Crystal, Space group, System, Method, Remark, Result
SnGeSi4, I-4m2, "Sb substituting for Sn, 1 in 5", mBJ, -, calculated widest gap in the density of states around EF 0.930 eV; calculated HOMO-LUMO energy gap ΔEHL 0.000 eV
trigonal Al3PAsSb, #156, "Si_As center (site 1 of 2), 1 in 8", DFT-LDA, doubtful, calculated widest gap in the density of states around EF 0.441 eV